bare C54-TiSi2(001), surface Ti atom (bonded to 8 Si, and to F of the adsorbate; 2.1 Å below the adsorbate-free surface's top heavy atom) beside intact adsorbed MoF6, coverage 0.64 per nm² / r2SCAN+rVV10 (remark: the thin slab distorts; the surface is metastable, as it has a lower form; partly dissociated, with a bond stretched by over 18%; at best metastable, as a reacted form is lower; a bond of the surface opens) / smallest bond length d(Ti–Si) 2.60 Å / largest bond length d(Ti–Si) 2.81 Å / substrate–adsorbate bond distance d(Ti–F) 2.09 Å